According to r2SCAN+rVV10//rev-vdW-DF2, the reaction Ni(tmeda)Cl2(g) + 6 [AlH(CH3)2]2(g) → NiAl3(s) + 7 Al(CH3)3(g) + 2 Al(CH3)2Cl(g) + CH3N(CH3)CH2CH2NCH2(g) + 13/2 H2(g) (tmeda: tetramethylethylenediamine) (remark: this method missed its lab check, putting depositions too far uphill) has an electronic reaction energy of 2.97 eV, a reaction free energy with each gas at 1 bar (200 °C) of -4.68 eV, a reaction free energy with each gas at 1 bar (300 °C) of -6.11 eV and a reaction free energy with each gas at 1 bar (400 °C) of -7.54 eV. At the HSE06 on r2SCAN geometries level, an H atom (neighbours Ga at 1.63 Å (which has 3 O), In at 2.27 Å (5 O); nearest O at 2.63 and 2.65 Å) at an O vacancy holding one H (charge 0; as H on metal; the missing O was bonded to 3 Ga; nearest metals Ga at 1.6 Å, Ga at 1.9 Å, Ga at 2.3 Å, In at 3.3 Å and In at 3.7 Å) in indium gallium oxide (amorphous, 1 In per 2 Ga) (remark: not checked against measurements; a learned potential made the glass; it may ionize in a larger cell; this form is never the stable one in HSE06) shows an isotropic ¹H hyperfine coupling of 161 MHz, a principal ¹H hyperfine value (smallest in size) of 157 MHz, a principal ¹H hyperfine value (middle in size) of 159 MHz and a principal ¹H hyperfine value (largest in size) of 168 MHz. According to rev-vdW-DF2, Zn(C2H5)2 adsorbed on Rh(111) precovered with 1.3 hfac per nm² (1.57 nm² cell, hfac: hexafluoroacetylacetonate) (remark: this method missed its lab check on clean surfaces; an adsorbed state may be short-lived; it may split as it lands) has an adsorption energy (negative if bound) of -1.14 eV. According to HSE06 ΔSCF on r2SCAN+rVV10 geometries, a C atom (in C4F3; bonded to 2 C, and to La of the surface) of reacted hexafluorobutadiene (split into 3 × F (on La) and C4F3 (on La and O)) on clean hexagonal La2O3(0001) (0.83 nm⁻² coverage) (remark: not checked against measurements; other products may be lower; a little less sure, as it converged slowly) has a core-level C 1s binding-energy shift (relative to C bonded to 2 C and F in gaseous C4F6) of -5.02 eV.